Simulation summary

- hcp Ru(0001) / 4 atomic planes of bcc Ta(110) / hcp Ru(0001) junction, stacking sequence from the bottom, 11:9:11 surface-cell match, coherency strain at most 0.1%, relative azimuthal rotation of close-packed rows between neighbours 5° then 5°: r2SCAN meta-GGA (remark: an idealized interface) net Bader charge per unit area of the lower Ru -5.3 e/nm², net Bader charge per unit area of the Ta 10.6 e/nm², top Ru net Bader charge per unit interface area -5.3 e/nm²
- the hcp Ru(0001) / 7 atomic planes of N-terminated WC-type TaN(0001) / hcp Ru(0001) junction, listed from the bottom up, matched at 16:13:16 surface cells, strained by up to 1.4%, each crystal's close-packed rows turned from the last one's by 14° then 14°: r2SCAN meta-GGA (remark: an idealized interface) net Bader charge per unit area of the lower Ru 5.0 e/nm², Bader charge transfer per unit area, TaN (positive when the TaN donates electrons) -10.0 e/nm², top Ru net Bader charge per unit interface area 5.0 e/nm²
- the hcp Ru(0001) / 4 atomic planes of fcc Al(111) / hcp Ru(0001) junction, listed from the bottom up, strained by up to 2.8%, close-packed rows parallel: r2SCAN meta-GGA (remark: an idealized interface) net Bader charge per unit area of the lower Ru -16.9 e/nm², net Bader charge per unit area of the Al 33.9 e/nm², top Ru net Bader charge per unit interface area -16.9 e/nm²
- hcp Ru(0001) / 4 atomic planes of fcc Rh(111) / hcp Ru(0001) junction, layers bottom-up, max. strain 0.4%, close-packed directions parallel: r2SCAN meta-GGA (remark: an idealized interface) net Bader charge per unit area of the lower Ru 1.2 e/nm², net Bader charge per unit area of the Rh -2.4 e/nm², top Ru net Bader charge per unit interface area 1.2 e/nm²
- the hcp Ru(0001) / CsCl-type IrAl(110) junction, listed from the bottom up, matched at 10:5 surface cells, strained by up to 2.4%, close-packed rows parallel: r2SCAN meta-GGA (remark: an idealized interface) net Bader charge per unit area of the lower Ru -2.5 e/nm², areal net Bader charge of the upper IrAl 2.5 e/nm²
- junction of two (0001)-oriented hexagonal close-packed ruthenium crystals separated by 2 atomic planes of (001)-oriented TiN in the sodium chloride structure, stacking sequence from the bottom, 16:11:16 surface-cell match, coherency strain at most 2.1%, relative azimuthal rotation of close-packed rows between neighbours 4° then 4°: r2SCAN meta-GGA (remark: an idealized interface) net Bader charge per unit area of the lower Ru -1.5 e/nm², Bader charge transfer per unit area, TiN (positive when the TiN donates electrons) 3.0 e/nm², top Ru net Bader charge per unit interface area -1.5 e/nm²
- hcp Ru(0001) / 4 atomic planes of Mo2N (fcc metal with ordered N in half of its octahedral holes)(001) / hcp Ru(0001) junction, stacking sequence from the bottom, 17:6:17 surface-cell match, coherency strain at most 2.3%, relative azimuthal rotation of close-packed rows between neighbours 4° then 4°: r2SCAN meta-GGA (remark: an idealized interface) net Bader charge per unit area of the lower Ru -1.6 e/nm², Bader charge transfer per unit area, Mo2N (positive when the Mo2N donates electrons) 3.2 e/nm², top Ru net Bader charge per unit interface area -1.6 e/nm²
- the hcp Ru(0001) / P63/mmc Al3Ir(11-20) junction, listed from the bottom up, matched at 17:2 surface cells, strained by up to 2.5%, each crystal's close-packed rows turned from the last one's by 9°: r2SCAN meta-GGA (remark: an idealized interface) net Bader charge per unit area of the lower Ru -7.9 e/nm², areal net Bader charge of the upper Al3Ir 7.9 e/nm²
- Ru(0001)/HfSi(010) junction between hcp Ru and FeB-type HfSi, bottom-up sequence, lattice matching 12:2 (surface cells), largest strain 1.7%, in-plane rotation of close-packed rows 1° per successive crystal: r2SCAN meta-GGA (remark: an idealized interface) net Bader charge per unit area of the lower Ru -4.4 e/nm², areal net Bader charge of the upper HfSi 4.4 e/nm²
- the hcp Ru(0001) / one sheet of 2H-TaS2 / hcp Ru(0001) junction, listed from the bottom up, matched at 13:9:13 surface cells, strained by up to 1.3%, each crystal's close-packed rows turned from the last one's by 14° then 14°, taking the sheet's zigzag rows: r2SCAN+rVV10 (remark: an idealized interface) net Bader charge per unit area of the lower Ru 2.2 e/nm², net Bader charge per area of the 2H-TaS2 -4.4 e/nm², top Ru net Bader charge per unit interface area 2.2 e/nm²
- Ru(0001)/NiAl(110) junction between hcp Ru and CsCl-type NiAl, lowest layer listed first, 11 and 6 surface cells matched, strain within 1.7%, close-packed rows parallel: r2SCAN meta-GGA (remark: an idealized interface) net Bader charge per unit area of the lower Ru -5.0 e/nm², areal net Bader charge of the upper NiAl 5.0 e/nm²
- hcp Ru(0001) / D513 Ni2Al3(11-20) junction, bottom-up sequence, lattice matching 11:2 (surface cells), largest strain 2.3%, in-plane rotation of close-packed rows 2° per successive crystal: r2SCAN meta-GGA (remark: an idealized interface) net Bader charge per unit area of the lower Ru -5.7 e/nm², areal net Bader charge of the upper Ni2Al3 5.7 e/nm²
- hcp Ru(0001) / L12 Al3Lu(111) junction, bottom-up sequence, lattice matching 13:3 (surface cells), largest strain 2.3%, in-plane rotation of close-packed rows 16° per successive crystal: r2SCAN meta-GGA (remark: an idealized interface) net Bader charge per unit area of the lower Ru -9.2 e/nm², areal net Bader charge of the upper Al3Lu 9.2 e/nm²
- hcp Ru(0001) / Y-terminated C15 Al2Y(111) junction, lowest layer listed first, 4 and 1 surface cells matched, strain within 1.3%, close-packed rows parallel: r2SCAN meta-GGA (remark: an idealized interface) net Bader charge per unit area of the lower Ru -10.9 e/nm², areal net Bader charge of the upper Al2Y 10.9 e/nm²